First-principles data

crystal  space group  functional  nearest-neighbor distance averaged over In atoms [angstrom]  nearest-neighbor distance averaged over Al atoms [angstrom]
ordered Al0.5In1.5GaTe2S2  Pm, no. 6  DFT-PBE  2.787  2.409